We ran DFT (PBEsol) on a 2-atom Mo cluster on bare GaAs(110) (lowest form found, including any reaction with the surface) (remark: the same calculation in r2SCAN+rVV10 missed its lab check; an atom lies within the surface; it reacts with the surface, and a lower structure may well be missing) and found that its energy per atom above the bulk-metal reference is 1.94 eV.